First-principles data

Within r2SCAN+rVV10 with HSE06 band edges, Se on Cd's site in Cd3BeSe4 in P-43m is found to have a luminescence band width at room temperature for capture of a hole by the defect with charge -2 of 0.37 eV.